Mn3Ge (space group I4/mmm), neutral manganese monovacancy (V_Mn) (site 2 of 2), 32-site supercell
functional: GGA-PBEsol
electronic DOS in a window of about ±0.4 eV centered on the Fermi energy: 0.767 states/eV per atom
spin polarisation near the Fermi level: -33.18 %
total spin moment m_s of the cell: 6.039 μB
largest atomic spin magnetic moment: 2.674 μB

Y5Si3 (space group I4/mcm), neutral yttrium monovacancy (V_Y) (8-fold site), 32-site supercell
functional: r²SCAN
electronic DOS in a window of about ±0.4 eV centered on the Fermi energy: 0.847 states/eV per atom

Pt3Ag3Te8 (space group R-3m), substitutional phosphorus impurity at the tellurium site (P_Te) (next to 1 Ag and 3 Pt), site fraction 1/16
functional: r²SCAN
electronic DOS in a window of about ±0.4 eV centered on the Fermi energy: 0.483 states/eV per atom

La6RhSb2 (space group P31m), neutral N interstitial, 27-atom cell
functional: v2-sregTM
electronic DOS in a window of about ±0.4 eV centered on the Fermi energy: 1.067 states/eV per atom

Cu7Zn (space group Fm-3m)
functional: r2SCAN+D3(BJ)-ATM
electronic DOS in a window of about ±0.4 eV centered on the Fermi energy: 0.276 states/eV per atom

CaVB4 (space group P6/mmm), neutral calcium monovacancy (v_Ca), 24-site supercell
functional: r²SCAN
electronic DOS in a window of about ±0.4 eV centered on the Fermi energy: 0.260 states/eV per atom

TiTaMo2 (space group P4/mmm), substitutional vanadium impurity at the tantalum site, site fraction 1/8
functional: HSE
electronic DOS in a window of about ±0.4 eV centered on the Fermi energy: 0.970 states/eV per atom

Sc4FeRh3 (space group I4/mmm), neutral rhodium monovacancy (V_Rh) (site 1 of 2), 32-site supercell
functional: HISS
electronic DOS in a window of about ±0.4 eV centered on the Fermi energy: 0.334 states/eV per atom

ScCu2Ag3 (space group Imm2)
functional: MS2
electronic DOS in a window of about ±0.4 eV centered on the Fermi energy: 0.530 states/eV per atom

NiAs-type AlAs (space group P63/mmc)
functional: HSE
remark: doubtful
electronic DOS in a window of about ±0.4 eV centered on the Fermi energy: 0.154 states/eV per atom

Mn3Co4Ni5 (space group Amm2), neutral antisite manganese on the cobalt sublattice (Mn_Co) (next to 2 Co, 4 Mn and 6 Ni), 24-site supercell
functional: GGA-PBEsol
remark: doubtful
electronic DOS in a window of about ±0.4 eV centered on the Fermi energy: 1.291 states/eV per atom
spin polarisation near the Fermi level: 25.70 %
total spin moment m_s of the cell: 20.61 μB
largest atomic spin magnetic moment: 2.567 μB

RhCu7 (space group Fm-3m), neutral copper monovacancy (V_Cu) (next to 12 Cu), 32-site supercell
functional: LDA
remark: doubtful: the k-mesh, or the interpolation on it, may be too coarse
electronic DOS in a window of about ±0.4 eV centered on the Fermi energy: 0.501 states/eV per atom

Ni2B (space group I4/mcm)
functional: LDA
electronic DOS in a window of about ±0.4 eV centered on the Fermi energy: 0.630 states/eV per atom

CaSc2Zr3N6 (space group P-1)
functional: vdW-DF2
electronic DOS in a window of about ±0.4 eV centered on the Fermi energy: 0.213 states/eV per atom

NbMo3As6 (space group Cm), neutral Nb-on-As antisite (site 6 of 6), 30-atom cell
functional: GGA-PBEsol
electronic DOS in a window of about ±0.4 eV centered on the Fermi energy: 0.466 states/eV per atom

Pd5AuIn6 (space group P2/m), neutral antisite gold on the palladium sublattice (Au_Pd) (site 1 of 3), 24-site supercell
functional: r2SCAN+SOC
remark: doubtful
electronic DOS in a window of about ±0.4 eV centered on the Fermi energy: 0.297 states/eV per atom

HfTiF6 (space group Fm-3m)
functional: r²SCAN
remark: doubtful: the run may have ended in a false, metastable or unconverged electronic or spin state
electronic DOS in a window of about ±0.4 eV centered on the Fermi energy: 0.474 states/eV per atom
largest atomic spin magnetic moment: 1.434 μB

Zr2TiGe2 (space group P4/mbm), neutral zirconium monovacancy (V_Zr), 30-site supercell
functional: WC
electronic DOS in a window of about ±0.4 eV centered on the Fermi energy: 0.857 states/eV per atom

UAsTe (space group P4/nmm), substitutional phosphorus impurity at the tellurium site (P_Te), site fraction 1/8
functional: GGA-PBEsol
electronic DOS in a window of about ±0.4 eV centered on the Fermi energy: 2.110 states/eV per atom
spin polarisation near the Fermi level: 81.76 %
total spin moment m_s of the cell: 17.48 μB
largest atomic spin magnetic moment: 2.037 μB

A15 Cr3Si, substitutional sodium impurity at the silicon site (Na_Si), site fraction 1/8
functional: r²SCAN
electronic DOS in a window of about ±0.4 eV centered on the Fermi energy: 0.662 states/eV per atom

In4N3P (space group P3m1), neutral indium monovacancy (V_In) (site 4 of 4), 32-site supercell
functional: GGA-PBEsol
electronic DOS in a window of about ±0.4 eV centered on the Fermi energy: 0.252 states/eV per atom

Ta15W (space group Pm-3m), Nb substituting for Ta (site 1 of 4), 1 in 30
functional: OFR2
electronic DOS in a window of about ±0.4 eV centered on the Fermi energy: 1.262 states/eV per atom

Sr3Cu4Al2 (space group C2/m), substitutional yttrium impurity at the strontium site (Y_Sr) (15-fold site), site fraction 1/9
functional: r2SCAN+SOC
electronic DOS in a window of about ±0.4 eV centered on the Fermi energy: 0.474 states/eV per atom

Sc6TeSe (space group Amm2)
functional: HSE
electronic DOS in a window of about ±0.4 eV centered on the Fermi energy: 0.742 states/eV per atom
G_H: 36.51 GPa
VRH-averaged elastic modulus E: 93.67 GPa
maximum zone-centre vibrational frequency of the computational cell: 255.7 cm^-1
Poisson's ratio (Hill): 0.283
v_L (polycrystal): 5.234 km s⁻¹